First-principles data

Formula; Symmetry; Case; Method; Substitution energy [eV]
CaPd2Sn; No. 194; Ge incorporated on the Sn sublattice, 1 in 8; HSE06; 0.36
MgHf2Zr; P4mm; In substituting for Mg, 1 in 9; HSE06; -1.20
Y4Zr3O12; No. 2; H incorporated on the O sublattice (site 1 of 6), 1 in 24; MACE-MPA-0 (machine-learned potential); 4.48
ScAs3S6; No. 11; O incorporated on the S sublattice (site 2 of 6), 1 in 24; r2SCAN+D3(BJ); -1.01